{"compound": "Ni6InSb", "space_group": "No. 123", "system": "V_Ni⁰ center (next to 8 Ni and 4 Sb), supercell size: 32 atoms, reference: pure elements", "method": "SevenNet-0 (machine-learned potential)", "energy of formation [eV]": 0.40}
{"compound": "Ca2Cu4SiGe", "space_group": "P-3m1", "system": "Li substituting for Cu (next to 3 Cu and 3 Si), 1 in 16", "method": "r²SCAN+SOC", "near-Fermi-level density of states (DOS, window half-width ≈ 0.4 eV) [states/eV per atom]": 0.348}
{"compound": "Ba3SnS4", "space_group": "No. 25", "system": "V_Sn⁰ center, 32 atoms per supercell", "method": "HSE06", "calculated maximum bandgap in the neighbourhood of the Fermi energy [eV]": 2.255, "calculated E_gap (HOMO-LUMO) [eV]": 2.255}
{"compound": "Ti2CuH2", "space_group": "I4/mmm", "system": "Ni substituting for Cu, 1 in 5", "method": "r²SCAN+rVV10", "near-Fermi-level density of states (DOS, window half-width ≈ 0.4 eV) [states/eV per atom]": 0.710}
{"compound": "VPt2SSe5", "space_group": "No. 8", "system": "2D sheet, number of layers: 1", "method": "r²SCAN+D3(BJ)", "highest spin moment of any atom [μB]": 1.250}
{"compound": "KTl2Br3", "space_group": "No. 71", "method": "HSE06", "remark": "doubtful", "m_e* [m_0]": 0.48}
{"compound": "Cd2OS", "space_group": "No. 156", "system": "V_Cd⁰ center (next to 3 O and 1 S), 36 atoms per supercell", "method": "PBEsol", "calculated E_gap (HOMO-LUMO) [eV]": 0.000}
{"compound": "Ba2Mg3Si4", "space_group": "C2/m", "system": "Al substituting for Mg (site 2 of 3), 8.33% Al", "method": "r2SCAN", "near-Fermi-level density of states (DOS, window half-width ≈ 0.4 eV) [states/eV per atom]": 0.277}
{"compound": "Ca2Rh3NiGa4", "space_group": "P-4m2", "system": "neutral Ga-on-Rh antisite (4-fold site), 30-atom cell", "method": "r2SCAN", "near-Fermi-level density of states (DOS, window half-width ≈ 0.4 eV) [states/eV per atom]": 0.452}
{"compound": "Sc2Ni4GaGe3", "space_group": "No. 115", "system": "In_Ge center (4-fold site), 1 out of 12", "method": "PBEsol", "ΔE_sub [eV]": 1.10}
{"compound": "BaCaCuAl", "space_group": "No. 160", "method": "PBEsol", "near-Fermi-level density of states (DOS, window half-width ≈ 0.4 eV) [states/eV per atom]": 0.924}
{"compound": "Cs2LiIrBr6(11-20) surface", "space_group": "No. 164", "system": "film thickness 14.9 Å", "method": "TASK", "ionization energy [eV]": 5.38}